NbTa₃P₄ (No. 6) by PBE -> lattice constant a 6.046 Å, lattice constant b 3.359 Å, lattice constant c 6.419 Å, density 9.676 g/cm³, mean distance to the nearest neighbour 2.498 Å, β of the conventional cell 90.02 °